With r2SCAN+rVV10, we obtain for one F atom on free-standing monolayer h-BN with a Stone-Wales defect (the relaxed defect's two sides differ, and one is called the upper, where it lands from above) (remark: the atom heals the defect) a harmonic wavenumber of the guest with the sheet held still (highest mode) of 687 cm-1, a harmonic wavenumber of the guest with the sheet held still (2nd highest mode) of 268 cm-1 and a harmonic wavenumber of the guest with the sheet held still (3rd highest mode) of 175 cm-1.
With r2SCAN+rVV10, we obtain for one H2O molecule on free-standing monolayer h-BN with a triangular 16-atom hole (ten B and six N) whose 12 rim atoms are replaced by O (the relaxed defect's two sides differ, and one is called the upper, at the transition state for passing through) a harmonic wavenumber of the guest with the sheet held still (7th highest mode) of 122 cm-1.